Calculated properties

Ba4Ag2AsP [P2/m] | r²SCAN | min. optical phonon freq. at Γ (imag. as negative) 29.52 cm-1 | directionally averaged lattice thermal conductivity κ_L at 300 K 0.861 W m-1 K-1 | orientation-averaged phonon thermal conductivity at 300 K for isotopically pure material 0.862 W m-1 K-1
InAg2Sb [R-3m] | HSE06 (remark: doubtful: it relaxed to a cell whose proportions differ from the given one's by over 8%) | min. optical phonon freq. at Γ (imag. as negative) 49.69 cm-1
Cs2VI3F [Immm], +3% uniaxial strain along [010], other dimensions held | HSE06 | min. optical phonon freq. at Γ (imag. as negative) -41.86 cm-1
ZrGa2Si [P4/mmm] | HSE06 | min. optical phonon freq. at Γ (imag. as negative) -121.7 cm-1
Zr2NbCo2 [Immm], ε_biax = +1.2% in the (001) plane | r²SCAN | min. optical phonon freq. at Γ (imag. as negative) 125.0 cm-1
HgZnSn2Bi4 [I-4] | r²SCAN | min. optical phonon freq. at Γ (imag. as negative) 12.57 cm-1
LaPdCuZn [R3m] | HSE06 | min. optical phonon freq. at Γ (imag. as negative) 82.92 cm-1
In3AlAs2Sb2 [Cmm2], -1% uniaxial strain along [010] | PBEsol | min. optical phonon freq. at Γ (imag. as negative) 39.91 cm-1
KNbO3 [P4mm], -1.5% uniaxial strain along [001] | HSE06 | min. optical phonon freq. at Γ (imag. as negative) -156.4 cm-1
zinc-blende magnesium telluride, ε_biax = -0.8% in the (001) plane | r²SCAN | min. optical phonon freq. at Γ (imag. as negative) 240.1 cm-1 | directionally averaged lattice thermal conductivity κ_L at 300 K 17.82 W m-1 K-1 | lattice contribution to the thermal conductivity normal to the c axis at 300 K 17.37 W m-1 K-1 | c-axis component of the lattice thermal conductivity tensor at 300 K 18.72 W m-1 K-1 | orientation-averaged phonon thermal conductivity at 300 K for isotopically pure material 18.84 W m-1 K-1
Cs3Rb2CuSb2 [R-3m], shear strain of +1.5% between the [0001] and [11-20] directions | r²SCAN | min. optical phonon freq. at Γ (imag. as negative) 32.24 cm-1 | orientationally averaged electronic relative permittivity ε_r,∞ 6.066 | direction-averaged n(0) 2.463
CuGa2AsS2 [I-4m2] | PET-MAD-S 1.6 (machine-learned potential) | min. optical phonon freq. at Γ (imag. as negative) 72.61 cm-1 | directionally averaged lattice thermal conductivity κ_L at 300 K 8.112 W m-1 K-1 | lattice contribution to the thermal conductivity normal to the c axis at 300 K 9.003 W m-1 K-1 | c-axis component of the lattice thermal conductivity tensor at 300 K 6.332 W m-1 K-1 | orientation-averaged phonon thermal conductivity at 300 K for isotopically pure material 8.165 W m-1 K-1